r2SCAN+rVV10 gives a surface O atom (bonded to 2 Ta; 1.9 Å below the adsorbate-free surface's top heavy atom) beside the adsorbed product of the step O-Ti(NMe2)3* + H2O → O-Ti(NMe2)2(OH)* + HNMe2 (earlier: Ti(NMe2)4 binds at O-H and loses NMe2 as HNMe2) on amorphous Ta2O5 with 4.7 OH per nm² (coverage 0.79 per nm²) (remark: one small patch, and a learned potential made the glass; the surface is metastable, as it has a lower form; the product may have lower forms) a min. O-Ta bond distance of 1.93 Å and a largest bonded O–Ta distance of 1.95 Å.